1. amorphous Si3N4 with 4.3 NH2 and 4.3 NH per nm², reaction Ru(chd)(CO)3 → RuC9H8O3(NH2)* (in which the surface's Si-N bond parts, with what it took from the surface in brackets; Ru(chd)(CO)3 = tricarbonyl(1,3-cyclohexadiene)ruthenium) at a full inhibitor layer of acetylacetone (enol) (bound by Hacac + NH2* → C5H7O2* + NH3; 3.4 per nm²), 1.16 nm² cell, gas at 10 Pa: transition-state theory on ωB97M-V//r2SCAN+rVV10 (remark: not checked against measurements; from a constrained structure, not a true saddle; its edge-sharing tetrahedra may be unusually reactive; one patch of a glass that a learned potential made; the final products' energy is unknown; the slab has a lower form; with estimated vibrations) log10 of the net rate per site in s⁻¹ at 150 °C, ignoring competing reactions -49.7, log10 of the net rate per site in s⁻¹ at 250 °C, ignoring competing reactions -40.8, log10 of the net rate per site in s⁻¹ at 350 °C, ignoring competing reactions -34.7
2. the gas-phase ligand exchange CoCl2 + AlH3 → CoHCl + AlH2Cl: collision-limit rate theory on PBE0-D3(BJ)//ωB97X-D3(BJ) (remark: not checked against measurements; no saddle was found, and the real rate may be far lower; the pair may be trapped as a complex) upper bound on log10 k_HPL at 100 °C (k in cm³/molecule/s) -9.4, upper bound on log10 k_HPL at 200 °C (k in cm³/molecule/s) -9.3, upper bound on log10 k_HPL at 300 °C (k in cm³/molecule/s) -9.3, upper bound on log10 k_HPL at 400 °C (k in cm³/molecule/s) -9.2
3. reaction Ru(cymene)(chd)* → Ru(cyclo[C(C(CH3)2)CHCHC(CH3)CHCH])(chd)* + H* on Ru(0001), chd: 1,3-cyclohexadiene, cymene: p-cymene: r2SCAN+rVV10//rev-vdW-DF2 (remark: the same calculation in rev-vdW-DF2 missed its lab check) forward activation barrier from the adsorbed reactant 0.25 eV, E_TS relative to the gas-phase reactant -2.09 eV
4. amorphous In-Ga-Zn-O (In:Ga:Zn = 2:3:1), O atom (bonded to 2 In and 1 Ga; 1.66 Å from the defect) at interstitial H (charge -1; as a hydroxyl; nearest metals Zn at 2.4 Å, In at 2.5 Å, In at 2.5 Å, In at 2.6 Å and In at 2.9 Å): DFT-r2SCAN (remark: not checked against measurements; a learned potential made the glass; metals trap two of the electrons, and in HSE06 such forms are almost never as stable as charge +1; includes a lasting rearrangement of the glass; without the cell's charged background, about 0.2 eV higher per unit of positive charge; with the core hole its sign may differ) initial-state O 1s core-level binding energy shift relative to the O average in the defect-free film 0.15 eV, initial-state O 1s core-level binding energy shift relative to the same atom in the defect-free structure 0.12 eV
5. amorphous In-Ga-Zn oxide (In:Ga:Zn = 10:1:1), O atom (bonded to 3 In at 2.19 to 2.25 Å), defect-free, quenched sample 4: HSE06 on r2SCAN geometries (remark: such values missed their lab check; a learned potential made the glass) nuclear quadrupole coupling constant C_Q of ¹⁷O 4.88 MHz
6. gas-phase electron-impact dissociative ionization GeF(NH2)2 + e⁻ → NH2⁺ + GeF(NH2) + 2e⁻: PBE0-D3(BJ)//ωB97X-D3(BJ) (remark: not checked against measurements) thermochemical threshold at 0 K 12.50 eV
7. Ca,Mo co-doped antipolar orthorhombic Pbca ZrO2 with 3.12% Ca and 3.12% Mo on the cation sites, zero pressure, one Zr30CaMoO64 SQS: DFT-PBEsol (remark: not checked against measurements) short lattice constant of the pseudocubic cell 5.024 Å, b_pc (a_pc ≤ b_pc ≤ c_pc) 5.077 Å, pseudocubic long-axis length 5.247 Å
8. amorphous ternary oxide containing gallium and zinc in a mole ratio of 2 to 1, Ga atom (neighbours O at 1.82, 1.84, 1.84 and 1.86 Å; nearest metal Zn at 3.19 Å; 4.67 Å from the defect) at an O vacancy (charge +1; the missing O was bonded to 2 Ga and 1 Zn; nearest metals Ga at 1.9 Å, Zn at 2.0 Å, Ga at 2.2 Å, Ga at 3.2 Å and Ga at 3.5 Å): DFT-r2SCAN (remark: not checked against measurements; a learned potential made the glass; this method's Ga and In couplings were 30 to 70% too small in two measured radicals; the isotropic part lacks core polarization; this form is never the stable one in HSE06) a_iso for ⁶⁹Ga 39.3 MHz, ⁶⁹Ga principal hyperfine coupling (smallest in magnitude) 37.0 MHz, principal ⁶⁹Ga hyperfine coupling constant of intermediate magnitude 37.6 MHz, largest-magnitude principal value of the ⁶⁹Ga hyperfine tensor 43.3 MHz
9. H loss from SiHBr3* to give SiBr3* and H* on the Si-terminated (10-11) facet of hexagonal-phase MoSi2: harmonic transition-state theory on RPBE//rev-vdW-DF2 (remark: the surface itself rearranges; DFT didn't follow the whole path) log10 of the reverse rate constant in s⁻¹ at 300 °C, per site at unit coverages 5.7
10. O-deficient, Sc-doped monoclinic Hf0.5Zr0.5O2 (P21/c), 6.25% of cation sites holding Sc and 1.56% of O sites empty for charge neutrality, epitaxial constraint: polar phase (001), biaxial strain +2%, orientation of lowest energy for this phase, 1 SQS, Hf15Zr15Sc2O63: r2SCAN+rVV10 effective coordination number (ECN) of O 3.4, average bond length of O 2.131 Å
11. tetragonal (P42/nmc) Hf0.5Zr0.5O2 with Gd on 6.25% of the cation sites and compensating vacancies on 1.56% of the O sites, clamped to the polar phase's (001) plane at 0% biaxial strain, in its own lowest orientation, one quasi-random Hf15Zr15Gd2O63 cell: DFT (LDA) (remark: the same calculation in r2SCAN+rVV10 missed its lab check) total energy difference with respect to the Pca2_1 ferroelectric film 17.4 meV per formula unit
12. monoclinic HfO2 (P2_1/c, no. 14), F–H complex (F_O–H_i), at the O site with 3 Hf neighbors (average distance 2.08 Å), spin moment 0 μB in the 0 charge state and 1 μB in the -1 charge state: DFT-r2SCAN (remark: one charge is never the lowest (negative U); one charge would lose its carrier to a band) mass-weighted structural difference ΔQ = (Σ m_i ΔR_i²)^½ between charge states 0 and -1 2.07 amu^½ Å, maximum atomic displacement between charge states 0 and -1 0.18 Å
13. polar orthorhombic (Pca21) Hf0.5Zr0.5O2, clamped to the polar phase's (001) plane at +3% biaxial strain, in its own lowest orientation, one quasi-random Hf16Zr16O64 cell: r2SCAN+rVV10 (remark: not checked against measurements) total energy difference with respect to the Pca2_1 ferroelectric film -21.5 meV per formula unit
14. wurtzite GaN with 25% Sc on the cation sublattice, (0001) film, ε_xx = ε_yy = -2%, single SQS cell (Ga36Sc12N48): DFT-r2SCAN (remark: not checked against measurements) unit-cell dimension a 3.208 Å, c 5.294 Å
15. second intermediate in the aqueous cleavage of the Si-H bond of Si(SiH3)(PH2)(OH)-H (a cluster model of silicon with phosphorus) by F⁻, 3 further explicit waters, etchant at 1 mol/L, associative path; at this point: with the bond broken and a new group on the center: B3LYP-D4/C-PCM Si-H bond distance (bond to the leaving group) 4.301 Å, length of the new Si-F bond 1.641 Å, ∠(new bond, bond to LG) 63 deg
16. amorphous TiO2 surface with an OH density of 4.1 nm⁻², (ethylcyclopentadienyl)(pyrrolyl)ruthenium adsorbed, 1.46 nm² periodic slab model: optB88-vdW//r2SCAN+rVV10 (remark: not checked against measurements; one patch of a glass that a learned potential made) non-dissociative adsorption energy (negative if bound) -1.85 eV
17. gas-phase dissociation AlMe2(CH2Ph) → AlMe2 + CH2Ph: r2SCAN-D4//ωB97X-D3(BJ) (remark: not checked against measurements) dissociation energy at 0 K 2.76 eV
18. OsSi (Pm-3m, no. 221), randomly distributed Os vacancies, 12% of Os sites, equivalent to 6.1 per 100 total lattice sites: DFT-PBEsol N(E_F) 0.23 states/(eV atom)
19. F on O's site in amorphous InGaZnO4, at an O site originally bonded to Ga at 1.85 Å, Zn at 2.05 Å, In at 2.16 Å, In at 2.55 Å: HISS (remark: a learned potential made the glass; not checked against measurements; one site in one model) (1+/1−) charge transition level below the CBM -0.50 eV
20. gas-phase dissociation InH3(OMe2) → InH2(OMe2) + H: r2SCAN-D4//ωB97X-D3(BJ) (remark: not checked against measurements) dissociation energy at 0 K 3.03 eV
21. gaseous Hacnac, name: 4-methylamino-3-penten-2-one: CCSD(T)//ωB97X-D3(BJ) (remark: not checked against measurements; more diffuse functions might bind the anion more; the ion is at best metastable) vertical detachment energy (VDE) of the anion 0.03 eV
22. W(110) (clean surface), reaction HfCl4 → HfCl3* + Cl* at a full inhibitor layer of 1-hexyne (bound by BuCCH → C6H9* + ½ H2; 5.4 per nm²), surface cell area 1.48 nm², p = 10 Pa: transition-state theory on rev-vdW-DF2//r2SCAN+rVV10 (remark: not checked against measurements; from a constrained structure, not a true saddle; the inhibitors move aside, over an unknown barrier; the top may be a constrained point on the way into the layer; with estimated vibrations) activation energy of the reaction from the adsorbed state, from the local Arrhenius slope at 250 °C 2.28 eV, log10 k_fwd (k_fwd in s⁻¹, adsorbed reactant) at 250 °C -9.9, log10 of the forward rate per site in s⁻¹ at 250 °C, ignoring the reverse reaction -19.8
23. zinc-blende GaP (F-43m, no. 216), C dopant on a P site (C_P), 1×10²⁰ cm⁻³ of defects in the -1 charge state, neglecting phonon-carrier scattering: r2SCAN + T-matrix and Boltzmann transport (remark: this method missed its lab check on dopants that give free carriers; the defect's scattering is probably a little low) mean defect-induced phonon scattering rate at 0.5 THz 0.0014 ns⁻¹, mean defect-induced phonon scattering rate at 1 THz 0.031 ns⁻¹, mean defect-induced phonon scattering rate at 1.5 THz 0.23 ns⁻¹, mean defect-induced phonon scattering rate at 2 THz 1.3 ns⁻¹, mean defect-induced phonon scattering rate at 3 THz 21 ns⁻¹
24. surface reaction CH3O_ads → CH3_ads + O_ads on Al3Sc(111), Al/Sc termination: harmonic transition-state theory on rev-vdW-DF2 (remark: this method missed its lab check on barriers) log10 k_f(200 °C) in s⁻¹ 4.1, log10 k_f(300 °C) in s⁻¹ 5.9, log10 k_f(400 °C) in s⁻¹ 7.1, log10 of the reverse rate constant in s⁻¹ at 300 °C, per site at unit coverages -6.2
25. amorphous ternary oxide containing indium and gallium in a mole ratio of 3 to 1, O atom (bonded to 2 In and 1 Ga; 2.90 Å from the defect) at an O vacancy (charge 0; the missing O was bonded to 2 In and 1 Ga; nearest metals Ga at 1.6 Å, In at 2.2 Å, In at 2.6 Å, Ga at 3.0 Å and In at 3.6 Å): DFT-r2SCAN (remark: not checked against measurements; a learned potential made the glass; with the core hole its sign may differ) initial-state O 1s core-level binding energy shift relative to the O average in the defect-free film 0.04 eV, initial-state O 1s core-level binding energy shift relative to the same atom in the defect-free structure 0.02 eV
26. H-free amorphous silicon oxycarbide (9% C) with one extra In atom, charge state +1, averaged over cells: HSE06 on r2SCAN geometries (remark: not checked against measurements; the glass is a bond-switching model; a lower path may be missing) E_m for migration 10 Å away from the lowest-energy site 1.49 eV
27. CoSi2(111) (bare, Si-Co-Si termination), surface Si atom (bonded to 2 Co, and to N of the adsorbate; 0.1 Å above the adsorbate-free surface's top heavy atom; one of 2 alike) beside adsorbed atomic N, at a coverage of 0.91/nm²: r2SCAN ΔSCF on r2SCAN+rVV10 geometries (remark: its lab check passed, but had no case like this; a bond of the surface opens) Si 2p3/2 core-electron binding energy (CEBE) from E_F on a scale anchored to one measured line 99.35 eV, Si 2p3/2 relative binding energy (substrate line set to zero) -0.04 eV, Si 2p3/2 core-level shift excluding final-state screening, relative to the same line of the substrate 0.12 eV, Si 2p3/2 core-level shift from the substrate line (final-state part only) -0.16 eV
28. a free-standing (101) film of 6 cation layers cut from tetragonal (P42/nmc) ZrO2, indexed on a 3.6 × 3.6 × 5.2 Å cell, bare, doped with 2 Gd for Zr and 1 O vacancy per 45 Å² cell, dopants in the middle layers: PBEsol on r2SCAN+rVV10 geometries (remark: not checked against measurements; the doped film is only metastable) solution energy with chemical potentials set by bixbyite-type Gd2O3 and m-ZrO2 -0.233 eV per Gd, magnitude of the doping-induced change in the vacuum-level step 0.06 eV
29. acetone adsorbed on amorphous Al2O3 with 7.2 OH per nm², coverage 0.90 per nm², intact: r2SCAN+rVV10 (remark: one small patch, and a learned potential made the glass; the surface is metastable, as it has a lower form) adsorbate net charge from Bader analysis -0.01 e, VL shift upon adsorption -1.00 eV
30. one Fe atom on a free-standing 1H-MoSe2 sheet with an isolated Mo vacancy, adsorbed state, 80-atom supercell of the sheet: r2SCAN+rVV10 energy of the highest occupied state referenced to the atom-side vacuum level -5.08 eV, ε_LUMO relative to E_vac on the atom's side -4.64 eV
31. oxygen vacancy (V_O) in amorphous indium zinc oxide with In:Zn = 1:3: DD-PBE0 + transition-state theory with r2SCAN prefactors (remark: a learned potential made the glass; not checked against measurements) standard deviation among samples of the activation energy of the defect diffusivity D, charge +2, 100 to 400 °C 0.27 eV
32. V_Mo–H_ad complex, free-standing 2H-MoTe2 monolayer: r2SCAN+rVV10 + spin-orbit coupling (remark: its spin or shape changed in this method; such values missed their lab check) (2+/1+) charge transition level above the VBM -0.63 eV, (2+/1+) charge transition level below the CBM 1.66 eV, vacuum-referenced (+2/+1) charge transition level -5.57 eV